Simulation summary

[rev-vdW-DF2] NH3 adsorbed on Mo(321) precovered with 9.0 CO per nm², 1.11 nm² cell (remark: the layer has a lower arrangement that the search missed; the search may have missed a lower arrangement of the layer): shortest interfacial N–Mo bond, adsorbate N to surface Mo = 2.27 Å, N–H bond distance in the adsorbate = 1.03 Å